Compound & Case & Method & Remark & Thermodynamic threshold energy at 0 K [eV] \\
\hline
the gas-phase ion-pair formation e⁻ + SbHCl2 → SbCl2⁺ + H⁻ + e⁻ & - & ωB97M-V//ωB97X-D3(BJ) & not checked against measurements & 10.14 \\
gas-phase dissociative electron attachment e⁻ + pyrrolidine → C4H8N (SMILES [CH]1CCCN1) + H⁻ & - & ωB97M-V//ωB97X-D3(BJ) & not checked against measurements & 3.02 \\
gas-phase ion-pair formation e⁻ + Co(C2Me2)(CO)(NO) → Co(C2Me2)(CO)⁺ + NO⁻ + e⁻ & C2Me2: 2-butyne & ωB97M-V//ωB97X-D3(BJ) & not checked against measurements; spin-contaminated & 7.65 \\
the gas-phase dissociative ionization e⁻ + AlCl(SMe) → Al(SMe) + Cl⁺ + 2 e⁻ & - & r2SCAN-D4//ωB97X-D3(BJ) & not checked against measurements & 16.69 \\
dissociative ionization of gaseous NI by electron impact to give N + I⁺ + 2 e⁻ & - & CCSD(T)//ωB97X-D3(BJ) & not checked against measurements & 11.79 \\
Cl⁻ production by DEA to gas-phase WOCl$_{3}$ with WOCl$_{2}$ as the neutral fragment & - & ωB97M-V//ωB97X-D3(BJ) & not checked against measurements; a ground state's spin is unsure & 0.16 \\
ion-pair production in the gas phase (e + InCl$_{3}$(OH$_{2}$) → InCl$_{2}$(OH$_{2}$)⁺ + Cl⁻ + e) & - & CCSD(T)//ωB97X-D3(BJ) & not checked against measurements & 7.59 \\
the gas-phase dissociative ionization e⁻ + CrOF4 → CrF4 + O⁺ + 2 e⁻ & - & B2GP-PLYP-D3(BJ)//ωB97X-D3(BJ) & not checked against measurements & 16.92 \\
ion-pair production in the gas phase (e + RhOBr$_{2}$ → RhBr$_{2}$⁺ + O⁻ + e) & - & r2SCAN-D4//ωB97X-D3(BJ) & not checked against measurements; a ground state's spin is unsure & 12.00 \\
gas-phase ion-pair formation e⁻ + ZrCl4(OMe2) → ZrCl3(OMe2)⁺ + Cl⁻ + e⁻ & - & PBE0-D3(BJ)//ωB97X-D3(BJ) & not checked against measurements & 7.09 \\
Cl⁻ production by DEA to gas-phase TeCl$_{3}$ with TeCl$_{2}$ as the neutral fragment & - & CCSD(T)//ωB97X-D3(BJ) & not checked against measurements & -2.03 \\
the gas-phase dissociative ionization e⁻ + Co(tmeda) → Co + tmeda⁺ + 2 e⁻ & tmeda: tetramethylethylenediamine & ωB97M-V//ωB97X-D3(BJ) & not checked against measurements; far from the other functionals; a ground state's spin is unsure & 8.27 \\
the gas-phase ion-pair formation e⁻ + CoCl2(OMe2) → CoCl2⁻ + Me2O⁺ + e⁻ & - & B2GP-PLYP-D3(BJ)//ωB97X-D3(BJ) & not checked against measurements; spin-contaminated & 8.07 \\
the gas-phase dissociative ionization e⁻ + La(OH)3 → La(OH)2⁺ + OH + 2 e⁻ & - & r2SCAN-D4//ωB97X-D3(BJ) & not checked against measurements & 9.96 \\
gas-phase dissociative electron attachment e⁻ + SiCpH3 → SiH3 + Cp⁻ & - & CCSD(T)//ωB97X-D3(BJ) & not checked against measurements & 1.20 \\
the gas-phase dissociative ionization e⁻ + CoCl2(AsH3) → CoCl2⁺ + AsH3 + 2 e⁻ & - & B2GP-PLYP-D3(BJ)//ωB97X-D3(BJ) & not checked against measurements & 11.19 \\
electron ionization of gaseous SeO$_{2}$(OH)$_{2}$ with neutral loss of SeO$_{2}$(OH) to leave OH⁺ and 2 free electrons & - & CCSD(T)//ωB97X-D3(BJ) & not checked against measurements & 15.87 \\
gas-phase dissociative ionization e⁻ + SiH2(iPr) → SiH2⁺ + iPr + 2 e⁻ & - & B2GP-PLYP-D3(BJ)//ωB97X-D3(BJ) & not checked against measurements & 11.37 \\
gas-phase ion-pair formation e⁻ + InMe2(SMe) → InMe(SMe)⁺ + CH3⁻ + e⁻ & - & CCSD(T)//ωB97X-D3(BJ) & not checked against measurements & 8.98 \\
the gas-phase dissociative ionization e⁻ + Ir(SiH3)(CO)4 → Ir(SiH3)(CO)3 + CO⁺ + 2 e⁻ & - & PBE0-D3(BJ)//ωB97X-D3(BJ) & not checked against measurements & 15.29 \\
the gas-phase dissociative ionization e⁻ + GeMe3(NCO) → GeMe3 + NCO⁺ + 2 e⁻ & - & PBE0-D3(BJ)//ωB97X-D3(BJ) & not checked against measurements & 16.20 \\
ion-pair production in the gas phase (e + Rh(O)H$_{2}$ → Rh(O)H⁺ + H⁻ + e) & - & B2GP-PLYP-D3(BJ)//ωB97X-D3(BJ) & not checked against measurements & 11.08 \\
the gas-phase dissociative ionization e⁻ + BCl → B⁺ + Cl + 2 e⁻ & - & B2GP-PLYP-D3(BJ)//ωB97X-D3(BJ) & not checked against measurements & 13.59 \\
the gas-phase dissociative ionization e⁻ + CS2 → CS + S⁺ + 2 e⁻ & - & PBE0-D3(BJ)//ωB97X-D3(BJ) & not checked against measurements & 15.33 \\